Computed values

HfZrO4 (Pc), Ti on Hf's site, polar orthorhombic phase, Hf and Zr in alternate (001) planes, charge -2, spin 1, about C1 symmetry, nucleus: Ti with 7 O at 2.15 to 2.41 Å, part of the defect and with the most spin
functional: r2SCAN on HSE06 geometries
atomic spin population (Voronoi partitioning): 1.532 electrons

reaction Al(Me-amd)(CH3)2* → Al(CH3)2* + Me-amd* on Ru(0001), Me-amd: N,N'-dimethylacetamidinate
functional: rev-vdW-DF2
remark: this method puts whole depositions too far uphill; a bond is so stretched that an adsorbate may be little more than its pieces
reaction energy relative to isolated adsorbed species, without coadsorbate interactions: 0.17 eV

H interstitial in amorphous In-Ga-Zn-O (In:Ga:Zn = 1:3:2), model 7 (168 atoms/cell), Fermi level at EC, reservoir ½H₂
functional: DD-PBE0
remark: a learned potential made the glass; the activation energy is too high, to judge by measurements
ΔEf(min) + ΔEm(long-range) for charge state +1: 1.17 eV

gas-phase reaction SeCl2 + NH3 → SeCl(NH2) + HCl
functional: ωB97M-V//PBE0-D3(BJ)
remark: not checked against measurements; the barrier from the reactants' complex may be much higher
enthalpy of activation at 298 K (one step, relative to separated reactants): 13.2 kJ/mol
Gibbs free energy of activation at 298 K and 1 bar (one step, relative to separated reactants): 58 kJ/mol
Gibbs free energy of activation at 500 K and 1 bar (one step, relative to separated reactants): 89 kJ/mol
Gibbs free energy of activation at 700 K and 1 bar (one step, relative to separated reactants): 120 kJ/mol

gas-phase ion-pair formation e⁻ + Zr(MeCp)2Me(OMe) → Zr(MeCp)Me(OMe)⁺ + MeCp⁻ + e⁻
functional: B2GP-PLYP-D3(BJ)//ωB97X-D3(BJ)
remark: not checked against measurements
0 K thermochemical threshold energy: 8.18 eV

cyclo-CH₂CH₂CH₂CHCH adsorbed on Ir(111)
functional: rev-vdW-DF2
remark: this method missed its lab check
adsorption energy ΔE_ads (exothermic negative): -1.55 eV
formation energy referenced to gas-phase CH₄ and H₂: 3.26 eV

interstitial carbon close to the interface of SiO₂ with the (112̄0) face of 4H-SiC, 0.9 Å into the amorphous SiO2 from interface 1, bonded to 1 C + 2 Si at charge +2, bonded to 1 C + 2 Si at charge -2, Fermi level at the VBM of 4H-SiC, against graphite
functional: DFT (r2SCAN)
remark: one site in one model; not checked against measurements
formation energy of the +1 charge state: 3.57 eV

clean (0001) face of Al₂O₃ in the alpha phase, surface Al atom (bonded to 5 O; 1.5 Å below the adsorbate-free surface's top heavy atom) beside intact adsorbed BCl3, surface coverage 0.73 nm⁻²
functional: r2SCAN ΔSCF on r2SCAN+rVV10 geometries
remark: its lab check passed, but had no case like this; its calibration, in a metal, may not carry over; at best metastable, as a reacted form is lower; a bond of the surface opens
EB(Al 2p3/2) (adsorbate-free surface E_vac = 0, calibrated to one experimental line): 78.98 eV

bare amorphous InGaZnO4, surface Zn atom (bonded to 3 O, and to O of the adsorbate; 1.6 Å below the adsorbate-free surface's top heavy atom) beside intact adsorbed EtOH, coverage 0.86 per nm²
functional: HSE06 ΔSCF on r2SCAN+rVV10 geometries
remark: its lab check passed, but had no case like this; one small patch, and a learned potential made the glass
Zn 2p3/2 core-level shift with respect to the substrate line: 0.34 eV

cluster of 4 Co atoms on the clean β-Mo₂N(001) surface, most stable of the structures adsorbed flat
functional: DFT-PBEsol
closest Co···Co contact within the cluster: 2.34 Å
shortest distance to a surface N atom: 1.83 Å
qB(cluster): -0.41 e
sum of the Hirshfeld spin moments of the cluster atoms: 5.0 μB
cluster–support adhesion energy, E_adh (gas-phase cluster fixed in the adsorbed geometry as reference, positive for binding): 10.78 eV

adsorbed ruthenium cluster of 4 atoms on clean ZrN(100), most stable of the structures adsorbed flat
functional: r2SCAN+rVV10
closest Ru···Ru contact within the cluster: 2.88 Å
shortest distance to a surface N atom: 1.94 Å
qB(cluster): -2.31 e
sum of the Hirshfeld spin moments of the cluster atoms: 0.0 μB
cluster–support adhesion energy, E_adh (gas-phase cluster fixed in the adsorbed geometry as reference, positive for binding): 15.90 eV

NH₂/C54-TiSi₂(001) adsorption system with a bare substrate, undissociated, 0.64 molecules/nm²
functional: rev-vdW-DF2
remark: the thin slab distorts; the surface is metastable, as it has a lower form
shortest adsorbate–surface N–Ti distance: 2.25 Å